* interstitial H in amorphous InGaZnO4 of low density (4.75 g/cm³), mean over O sites bonded to 3 Ga: r2SCAN (remark: a learned potential made the glass; not checked against measurements) E − ⟨E⟩ over O sites at q = +1 0.17 eV
* H interstitial in amorphous In-Ga-Zn-O (In:Ga:Zn = 3:2:1), mean over O sites bonded to 1 In + 2 Ga + 1 Zn: r2SCAN (remark: a learned potential made the glass; not checked against measurements) E − ⟨E⟩ over O sites at q = +1 0.12 eV
* an O vacancy in amorphous In-Ga-Zn oxide (In:Ga:Zn = 5:1:3), mean over O sites bonded to 2 In + 1 Ga: r2SCAN (remark: a learned potential made the glass; not checked against measurements) E − ⟨E⟩ over O sites at q = +2 0.17 eV
* oxygen vacancy in amorphous In–Ga–Zn–O (In:Ga:Zn = 1:3:2), mean over O sites bonded to 1 Ga + 2 Zn: r2SCAN (remark: a learned potential made the glass; not checked against measurements) E − ⟨E⟩ over O sites at q = +2 -0.03 eV